First-principles data

LDA run on 3C-CSi (remark: doubtful: it includes the strain energy of another functional's geometry) finished: energy relative to the P3m1 structure = -777.7 meV/atom